Calculated properties

r2SCAN meta-GGA gives Mn at the In position (MnIn) in bixbyite In2O3 (ground-state structure at each charge state q) (remark: the supercell may bias an open shell's anisotropy; not checked against measurements) a lower bound over defect orientations of the formation energy change per unit tensile biaxial strain in the (001) plane, defect charge 0 of 53 meV/%, a (dE_f/dε_∥)_max over orientations, (001) biaxial strain, tension positive, q = 0 of 70 meV/%, a dE_f/dε for uniaxial stress ∥ [110] (ε > 0 in tension, q = 0, min. over orientations) of -23 meV/% and a dE_f/dε for uniaxial stress ∥ [110] (ε > 0 in tension, q = 0, max. over orientations) of 68 meV/%.

ωB97M-V/SMD//B3LYP-D4 gives the aqueous cleavage of the Si-H bond of Si(OSiH3)(SiH3)2-H (a cluster model of silicon's native oxide) by F⁻ (3 extra explicit H2O, [etchant] = 1 M, associative pathway) (remark: this method missed its lab check) an electronic energy change on forming the reactant complex from the isolated reactants of -42.3 kJ/mol, a ΔE_elec of the intermediate (adduct) vs. separated reactants of -43.4 kJ/mol, a ΔE‡_elec (separated reactants → TS2, Si–H bond rupture with H transfer) of 29.5 kJ/mol and an E_elec(PC) rel. to isolated reactants of -98.0 kJ/mol.

r2SCAN meta-GGA predicts that Pt on Si's site in 4H-SiC (P63mc) (in its lowest form at each charge) (remark: not checked against measurements) has a lowest of the three principal elastic dipole components, charge -1, Fermi level pinned to the VBM (positive = lattice dilation) of 9.4 eV, a middle principal elastic dipole moment at charge -1, Fermi level at VBM (sign convention: positive expands the crystal) of 9.4 eV and a highest elastic dipole principal value for the defect with charge -1, Fermi level at the top of the valence band (expansion positive) of 14.7 eV.

ωB97M(2)//PBE0-D3(BJ) gives the gas-phase reaction Zr(NEt2)4 → Zr(NHEt)(NEt2)3 + C2H4 (remark: not checked against measurements) a ΔH_rxn at 298 K of 75.6 kJ/mol.

PBEsol on r2SCAN geometries predicts that an added Si atom in a-Ru37Ta37N26 (geometry-optimized from the largest cavities, site average) (remark: not checked against measurements; a learned potential made the glass) has a solution energy referenced to bulk Si of 0.30 eV.

HSE06-D3(BJ)//r2SCAN+rVV10 with a CCSD(T) cluster correction predicts that the reaction SiH2Cl2(g) → SiH2Cl* + Cl* (dissociative adsorption; SiH2Cl goes to the Ge atom and Cl to the Si atom) at two bonded surface atoms (bare Si and bare Ge) on otherwise hydrogen-terminated Si(110) surface (1.25 nm² surface cell) (remark: not checked against measurements) has a pre-reaction adsorption energy, negative when bound of -0.41 eV and a ΔE_rxn from the separated reactants to the product of -2.17 eV.

optB88-vdW//rev-vdW-DF2 gives the elementary step COOH* + * → COH* + O* on Pt(111) (remark: the same calculation in rev-vdW-DF2 missed its lab check) a forward barrier E_a,fwd, referenced to the adsorbed reactant of 2.29 eV.

ωB97X-D3(BJ) predicts that the gas-phase addition RuO4 + NH3 → RuO3(NH2)(OH) (remark: a species has a lower, rearranged form) has a Δ_rS(298 K, 1 bar) of -124.4 J/(mol K) and a ZPE contribution to the enthalpy of reaction of 7.9 kJ/mol.

transition-state theory on r2SCAN+rVV10 predicts that Cu/Cu(1 ML)/Mo(110) with the overlayer pseudomorphic, single adatom (remark: not checked against measurements; it's partly embedded in the top layer; the added element's arrangement is assumed) has a site-to-site jump frequency per path along the easiest direction at 25 °C of 110000 s⁻¹, a site-to-site jump frequency per path along the easiest direction at 100 °C of 3.9e+06 s⁻¹, a site-to-site jump frequency per path along the easiest direction at 250 °C of 2.1e+08 s⁻¹ and a site-to-site jump frequency per path along the easiest direction at 400 °C of 2e+09 s⁻¹.

rev-vdW-DF2 gives SiH2 adspecies on the Si termination of CoSi2(111) a shortest adsorbate-to-substrate Si–Co bond distance of 2.29 Å, a shortest silicon-silicon bond from adsorbate to surface of 2.37 Å and a Si–H bond distance in the adsorbate of 1.50 Å.

RPBE//PBE0-D3(BJ) gives the gas-phase reaction Mo(acac)3 → Mo(CH3C(O)CHC(CH2)O)(acac)2 + H (acac: acetylacetonate) (remark: not checked against measurements) a Δ_rH(298 K) of 305.7 kJ/mol.

DFT (PBEsol) gives Cu_6/1T-SnS2 (monolayer) (most stable structure located, not reacted with the substrate) (remark: the same calculation in r2SCAN+rVV10 missed its lab check; a larger cell may hold a lower, longer shape; rests on an intact structure that is metastable against reacting with the surface) a cluster binding energy per atom vs. separated adatoms on the surface (positive = bound) of -0.28 eV, an energy cost of splitting off one atom as an isolated adatom of -0.16 eV, an E/atom above the bulk metal of 1.00 eV, a binding energy per atom relative to free atoms (positive = bound) of 3.08 eV and an energy to split into supported clusters of 4 and 2 atoms of 0.42 eV.

RPBE//rev-vdW-DF2 predicts that CH2CHC(ads) → CHCHC(ads) + H(ads) on Si-terminated tetragonal MoSi2(112) (remark: not checked against measurements) has a reaction energy with each species adsorbed separately of 0.05 eV.

r2SCAN-D4//ωB97X-D3(BJ) predicts that gaseous NHBr2 (name: dibromoamine) (remark: not checked against measurements) has an ionization energy (adiabatic) of 8.98 eV, an E(neutral) − E(anion) with both at the neutral equilibrium geometry of 0.84 eV, an adiabatic EA (anion relaxes to weakly associated fragments) of 2.45 eV and a negative-ion vertical detachment energy (ion made up of loosely held fragments) of 3.80 eV.

LAK on r2SCAN geometries predicts that an In atom (bonded to 5 O at 2.13 to 2.18 Å) in amorphous oxide with a metal composition of In:Ga:Zn = 2:1:3 (sample 1, generated by quenching, no defect introduced) (remark: such values missed their lab check, which had only other elements; a learned potential made the glass) has a QCC C_Q for In-115 of 174 MHz.

LAK on r2SCAN geometries predicts that an O atom (bonded to 4 In; 3.41 Å from the defect) at interstitial H (charge +1; as a hydroxyl; nearest metals In at 2.6 Å, In at 2.6 Å, In at 2.9 Å, Ga at 3.1 Å and In at 3.1 Å) in low-density a-InGaZnO4 (ρ = 5.24 g/cm³) (remark: such values missed their lab check; a learned potential made the glass) has a ¹⁷O quadrupolar coupling constant C_Q of -2.09 MHz.